Simulation summary

Calculations on intermetallic Mg6PtIn2 (P-62m) with MACE-MPA-0 (machine-learned potential) yield a Voigt–Reuss–Hill shear modulus of 18.19 GPa, a Hill-averaged Young's modulus of 47.49 GPa, a stiffness matrix element C11 of 79.92 GPa, a stiffness matrix element C12 of 31.12 GPa, a stiffness matrix element C13 of 32.45 GPa and a stiffness matrix element C33 of 39.39 GPa.
With PET-MAD-S 1.6+D3(BJ) (machine-learned potential), we obtain for Na2YScTe4 (sodium yttrium scandium telluride) (P2/m) a Voigt–Reuss–Hill shear modulus of 21.86 GPa, a Hill-averaged Young's modulus of 54.28 GPa, a maximum zone-centre phonon frequency ω_max of the modelled cell of 234.6 cm-1, a Poisson's ratio (Hill) of 0.242, a polycrystalline longitudinal sound velocity of 3.626 km/s and a transverse acoustic velocity vT in polycrystalline form of 2.116 km/s.
Calculations on Al3P2As (P3m1) with PET-OMat-S (machine-learned potential) yield a Voigt–Reuss–Hill shear modulus of 44.13 GPa, a Hill-averaged Young's modulus of 111.1 GPa, a stiffness matrix element C11 of 143.6 GPa, a stiffness matrix element C12 of 47.73 GPa, a stiffness matrix element C13 of 38.39 GPa and a stiffness matrix element C33 of 153.5 GPa.
With PET-OMat-S (machine-learned potential), we obtain for Na2SrPbCl6 (sodium strontium lead chloride) (R3) a Voigt–Reuss–Hill shear modulus of 9.00 GPa, a Hill-averaged Young's modulus of 23.69 GPa, a stiffness matrix element C11 of 33.56 GPa, a stiffness matrix element C12 of 16.29 GPa, a stiffness matrix element C13 of 16.26 GPa and a stiffness matrix element C33 of 28.94 GPa.